| Formula | Symmetry | Method | Absorption of a small sphere in water (400 to 700 nm) [μm²/μm³] | Absorption of a small sphere in water (700 to 1350 nm) [μm²/μm³] |
|---|---|---|---|---|
| La5Pd | Cmmm | r²SCAN | 18 | 3.8 |
| SrPdAl6 | P4/mmm | r²SCAN | 13 | 6.1 |
| LaPdCuAl5 | Imm2 | r²SCAN | 12 | 4.6 |
| La4ZrN5 | I4 | r²SCAN | 6.8 | 13 |
| AgZn4Ga | C2/c | r²SCAN | 5.8 | 1.9 |
| ScZr2P2 | P4/mbm | r²SCAN | 13 | 4.9 |
| CuAgAuAl | F-43m | r²SCAN | 28 | 0.68 |
| Hf3Ru2Zn | P4/mmm | r²SCAN | 13 | 3.3 |
| Y2Ni3AuGe4 | P-4m2 | r²SCAN | 19 | 6.6 |
| BaNi3Sn2 | P63/mmc | r²SCAN | 24 | 8.4 |
| Ba2AgAl3Sn4 | P-4m2 | r²SCAN | 12 | 5.3 |
| W3Mo5 | Cmmm | r²SCAN | 9.3 | 4.8 |
| YRu2IrB | P4/mmm | r²SCAN | 8.7 | 7.1 |
| MoFeNi6 | P4/mmm | r²SCAN | 8.7 | 2.4 |
| HfTi2Nb | P4/mmm | r²SCAN | 15 | 4.6 |
| CaTaIr | P4/nmm | r²SCAN | 16 | 9.6 |
| C22H16AgN2O8S8 | P-1 | r2SCAN+rVV10 | 4.1 | 3.0 |
| Mn2IrGa | P4/mmm | r²SCAN | 12 | 5.1 |
| LaPtIn3 | I4mm | r²SCAN | 16 | 5.3 |
| Sr3Au4In | Immm | r²SCAN | 28 | 10 |
| Ti2MoSi2 | P4/mbm | r²SCAN | 11 | 5.0 |
| YPdCuGe2 | I-4m2 | r²SCAN | 19 | 7.6 |
| BaPtIn4 | Pmma | r²SCAN | 14 | 3.8 |
| Y8C3NSe4 | R-3m | r²SCAN | 11 | 2.9 |